Calculated properties

The (10-10) surface of FePd (P63/mmc) (4.6 Å film) was studied in PBEsol, where its net magnetic moment μ equals 1.65 μB per atom. rhombohedral PdNi(11-20) (R-3m) (film thickness 9.3 Å) was studied in PBE, where its electron work function equals 4.35 eV. Within PBE, orthorhombic Hf2CSi(100) (Pmn2_1) (film thickness 6.4 Å) is found to have an average DOS within approximately ±0.2 eV of the Fermi level of 0.375 states/eV per atom. orthorhombic Rb2HfI3Cl3 (Fmm2) was studied in HSEsol, where its calculated E_gap equals 3.34 eV. trigonal SiGe5C6 (P31m) was studied in GFN1-xTB (tight binding), where its calculated E_gap equals 1.10 eV. Within WC, CuFeMn2O6 (R3) is found to have a largest local spin magnetic moment μ_spin of 3.697 μB. Within SevenNet-l3i5 (machine-learned potential), a neutral W-on-Nb antisite in NbWS3Te (P3m1) (under +0.8% of biaxial strain in the (0001) plane (on the ordered crystal's own axes), 24-atom cell, from the pure elements) (remark: doubtful: it includes the strain energy of another functional's geometry) is found to have a defect formation enthalpy ΔHf of 0.72 eV. Within PET-OMat-S (machine-learned potential), a neutral missing Cd atom (v_Cd) in sphalerite-type cadmium(II) telluride (in the cadmium-rich limit, using a cell of 32 atoms) is found to have a defect formation enthalpy ΔHf of 2.31 eV. trigonal SnSi2Ge3(11-20) (P3m1) (6.1 Å thick hydrogen-passivated film) was studied in PBEsol, where its centre-to-centre vertical distance between the film's highest and lowest atoms other than hydrogen equals 4.246 Å and its smallest separation between two non-hydrogen atoms equals 2.343 Å. Within PBE, rhombohedral TaTiSi2 (R-3m) (remark: doubtful: it includes the strain energy of another functional's geometry) is found to have a formation energy per atom of -0.26 eV per atom. Within r²SCAN, rock-salt lithium chloride(110) (film thickness 3.6 Å) is found to have an E_vac − E_CBM of 1.35 eV. C49 titanium disilicide(100) (film thickness 7.0 Å) was studied in PET-OMat-S (machine-learned potential), where its specific surface energy equals 1.93 J m-2. A sheet of HfSSe was studied in LDA, where its E_vac − E_CBM equals 5.29 eV. Within PBE, hexagonal manganese monoantimonide(11-20) (film thickness 6.1 Å) is found to have an average DOS within approximately ±0.4 eV of the Fermi level of 0.647 states/eV per atom, a spin polarization near the Fermi level of -2.29 % and a largest local spin magnetic moment μ_spin of 3.587 μB. Within HSE06@PBE, trigonal GaAlN2(11-20) (P3m1) (film thickness 6.3 Å) is found to have a VBM depth below vacuum of 6.73 eV. monoclinic Cs2O6BrCl (Cm) was studied in PBEsol, where its hole effective mass (harmonic mean over directions) equals 2.463 m_0, its arithmetic mean of the Voigt and Reuss shear moduli equals 9.54 GPa and its polycrystalline Young's modulus (Hill) equals 24.15 GPa.